AlMoTi₂, slab model of the (110) surface, thickness ≈ 14 Å by LDA+SOC => WF 4.7 eV
Rh₂RuTa (P4/mmm), Pt_{Ru} center, substituted fraction x = 1/8 by r2SCAN+SOC (remark: doubtful: it includes the strain energy of another functional's geometry) => energy of substitution -1.1 eV
AlInAsSb (R3m), Zn_{In} center (next to 1 As and 3 Sb), substituted fraction x = 1/8 by GGA-PBEsol (remark: doubtful: the moment doesn't fit the electron count, so bands are partly filled on this k-mesh) => total spin moment ms of the cell 0.532 μ_B, maximum local spin moment 0.046 μ_B
CdCaC₂O₆ (R3̄), Ag_{Ca} center, substituted fraction x = 1/4 by r2SCAN+rVV10 => total spin moment ms of the cell 1 μ_B, maximum local spin moment 0.412 μ_B
AlZnBa₂(112̄0) (R3m), t_film = 4.5 Å by GGA-PBEsol (remark: doubtful) => density of states within about 0.2 eV of the Fermi energy 1.220 states/eV per atom
RuMgAs (P6̄2m) by r²SCAN => density of states within about 0.2 eV of the Fermi energy 0.380 states/eV per atom
zinc-blende gallium antimonide, Cu_{Ga} center, substituted fraction x = 1/16 by PET-MAD-S 1.6 (machine-learned potential) => energy of substitution 1.1 eV
L10 PtCo, Ir_{Pt} center, 6.25% Ir-doped by PBEsol+DMFT => largest persistent d-electron local moment in the paramagnet 1.187 μ_B, max. d-shell μ_inst 1.772 μ_B
AlFe₂Ti₃(101) (P4/mmm), t_film = 11.1 Å by r²SCAN => average nearest-neighbor distance ⟨dNN⟩ 2.494 Å, vertical distance between the film's topmost and bottommost nuclei 9.745 Å, shortest interatomic distance d_min 2.275 Å
delta-Pd2Al3 (P-3m1), Pb substituting for Pd, 3.57% Pb by MS-B86bl => density of states within about 0.4 eV of the Fermi energy 0.220 states/eV per atom
In2AlPAs2 (I-4m2) by r²SCAN => heat of formation -0.5 eV/atom
Ir3Rh (P4/mmm), neutral Ir vacancy (next to 8 Ir and 4 Rh), 32-atom cell by r²SCAN => density of states within about 0.4 eV of the Fermi energy 0.988 states/eV per atom
galena (lead sulfide), Sn_{Pb} center, 12.5% Sn-doped by HSE => lattice parameter a 5.950 Å, mean distance between the dopant and its 6 nearest neighbours 2.945 Å
YbPt2B (P6222), (11-20) surface, 6.2 Å film by v2-sregTM (remark: doubtful) => density of states within about 0.2 eV of the Fermi energy 0.307 states/eV per atom
Zr₃Hf₄C₇ (R3̄m) by HSE => density of states within about 0.4 eV of the Fermi energy 0.106 states/eV per atom
Pd3Ag (Pm-3m), (111) surface, 9.0 Å film by r²SCAN => WF 5.0 eV
ScLiI₄ (C2/m) by PET-MAD-S 1.6+D3(BJ) (machine-learned potential) => minimum optical phonon frequency ω_min at the Γ point (imaginary modes negative) 54.44 cm^-1
AlIn₄P₄As(100) (I4̄m2), t_film = 8.3 Å by LDA (remark: doubtful: it includes the strain energy of another functional's geometry) => γ_surf 0.8 J/m^2
Ir2AuZn3 (C2/m) by HSE => density of states within about 0.4 eV of the Fermi energy 0.166 states/eV per atom
BiPbO₂F (P2₁/m), In_{Pb} center, substituted fraction x = 1/6 by PBE0 => calculated E_gap (HOMO-LUMO) 1.921 eV, total spin moment ms of the cell 1 μ_B, maximum local spin moment 0.159 μ_B
IrRh (Pmmn), (110) surface, 11.0 Å film by rev-vdW-DF2 => WF 5.7 eV
Co₄VTi₃(110) (P4/mmm), t_film = 6.2 Å by r²SCAN (remark: doubtful) => WF 4.2 eV
Ca2MgAu3Al4 (C222), Pb substituting for Al (site 1 of 3), 1 in 12 by OFR2 => density of states within about 0.4 eV of the Fermi energy 0.487 states/eV per atom
Nb3MoN4 (P-6m2), B substituting for N (next to 6 Nb), 1 in 16 by r²SCAN => energy of substitution 1.7 eV